Simulation summary

DFT (r2SCAN) run on La-Pb compound LaPb (I4_1/amd), (0 0 1)-oriented surface, film thickness 22.1 Å finished: density of states within about 0.2 eV of the Fermi level = 0.540 states/eV per atom
HSE12 run on bismuth sulphide(0001) surface (R-3c), film thickness 12.4 Å finished: electron affinity = 3.19 eV
DFT-PBEsol run on pyrite-type lithium superoxide(0 0 1) surface, film thickness 9.6 Å finished: ionization potential = 4.56 eV
PBEsol0 run on zinc mercury selenide (Zn2HgSe3) (P1) (remark: doubtful: it includes the strain energy of another functional's geometry) finished: energy of mixing from HgSe and ZnSe in the P3221 structure = 33.40 meV/atom
DFT (r2SCAN) run on PbFCl-type HoSF(1 0 0) surface, film thickness 7.5 Å (remark: doubtful: the cell isn't fully relaxed) finished: largest spin moment on one atom = 3.913 μB
r2SCAN+D3(BJ)-ATM run on cesium potassium mercury arsenide (Cs2K2HgAs2) (R-3m), V_{K}×, 28-atom supercell (remark: doubtful: the moment doesn't fit the electron count, so bands are partly filled on this k-mesh) finished: net spin moment of the cell = 0.832 μB, largest spin moment on one atom = 0.080 μB
DFT (r2SCAN) run on barium strontium aluminum arsenide (Ba2SrAl2As4) (C2/m), (0 1 0)-oriented surface, film thickness 4.2 Å finished: ionization potential = 3.47 eV
HISS run on CuPtSb (F-43m), neutral Pt vacancy, 24-atom cell finished: density of states within about 0.4 eV of the Fermi level = 0.383 states/eV per atom